Computed values

Within DFT-r2SCAN, the point defect Nb_In in zinc-blende InAs (charge +1, 1 unpaired electron) is found to have an interatomic separation r(Nb-As) for the 4 As atoms closest to Nb of 2.53 Å.